{"compound": "N2 O3 Rb2 Se3", "space_group": "Pm", "method": "DFT-PBEsol", "average distance between each Se atom and its closest neighbour [Å]": 2.053}
{"compound": "CsK3Se2S4", "space_group": "Cm", "method": "DFT-PBEsol", "average distance between each Se atom and its closest neighbour [Å]": 2.251, "average distance between each S atom and its closest neighbour [Å]": 2.251}